First-principles data

Crystal	Case	Functional	Shortest O–Rh bond length between adsorbate and surface [angstrom]	O-C bond length of the adsorbed species [angstrom]	C-H bond length of the adsorbed species [angstrom]
HCOO adsorbed on Rh(111) with an C precoverage of 4.0 nm⁻²	A = 1.01 nm²	rev-vdW-DF2	2.09	1.27	1.11